Simulation summary

PBE predicts that HgCr2S4 (space group Fd-3m) has a volume of 19.7 Å³/atom.

r²SCAN predicts that tetragonal Ba₃ClLuS₄ (space group I4/mcm, #140) has a formation energy per atom of -2.44 eV/atom.

r²SCAN gives tetragonal BaP₂Ru₂ (space group I4/mmm, #139) a shear modulus μ of 52.3 GPa and a Young's modulus (Y) of 133 GPa.

vdW-DF-cx predicts that Na2PtSe2 (space group Cmc21) has a magnetic moment of 0.00 μ_B/atom.